formula  case  theory  remark  result
interfacial gallium impurity on germanium lattice sites, Y3Ge5(0001) on Ge(111)  1.2×10¹⁴ cm⁻²  DFT-r2SCAN  the reference site may not be converged; an idealized interface; this method failed its lab check  segregation energy (from the interior of Ge) -0.49 eV
interfacial nitrogen impurity on silicon lattice sites, MoSi2(001) on Si(110)  0.8×10¹⁴ cm⁻²  DFT-r2SCAN  another sort of site lies lower; the contact is strongly strained; the reference site may not be converged; an idealized interface; this method failed its lab check  segregation energy (from the interior of Si) -1.66 eV; segregation energy (from the interior of MoSi2) -3.50 eV
interfacial As-site N in the Al0.25Ga0.75As/GaAs(001) heterostructure  1.56×10¹⁴ cm⁻²  DFT-r2SCAN  -  segregation energy (from the interior of GaAs) -0.34 eV; segregation energy (from the interior of Al0.25Ga0.75As) -0.01 eV; partition energy (inside Al0.25Ga0.75As less inside GaAs) -0.33 eV; shift of the band offsets (Al0.25Ga0.75As less GaAs) 0.05 eV
F as an interstitial at the interface of TiSi(001) on Si(111)  1.95×10¹⁴ per cm²  DFT-HSE06  another sort of site lies lower; the contact is strongly strained; an idealized interface; the same calculation in r2SCAN failed its lab check  segregation energy (from the interior of Si) -0.77 eV; segregation energy (from the interior of TiSi) -1.15 eV; partition energy (inside TiSi less inside Si) 0.38 eV
Mg in place of Ga at the interface of Pt(001) on GaN(0001)  1.42×10¹⁴ per cm²  DFT-r2SCAN  the reference site may not be converged; a lone dopant may differ; an idealized interface; this method failed its lab check on Si and Ge  segregation energy (from the interior of GaN) -0.71 eV
Sn in place of Ge at the interface of GaAs on Ge(001)  1.55×10¹⁴ per cm²  DFT-r2SCAN  -  segregation energy (from the interior of Ge) -0.20 eV; shift of the band offsets (GaAs less Ge) -0.01 eV
substitutional Mn on the Al or Ga site at the Al0.5Ga0.5As/GaAs(001) heterointerface  1.56×10¹⁴ cm⁻²  DFT-r2SCAN  -  segregation energy (from the interior of GaAs) 0.02 eV; segregation energy (from the interior of Al0.5Ga0.5As) -0.04 eV; partition energy (inside Al0.5Ga0.5As less inside GaAs) 0.06 eV
interfacial antimony impurity on silicon lattice sites, PdSi(001) on Si(111)  0.65×10¹⁴ cm⁻²  DFT-r2SCAN  the reference site may not be converged; an idealized interface; this method failed its lab check  segregation energy (from the interior of Si) -0.81 eV; segregation energy (from the interior of PdSi) -0.79 eV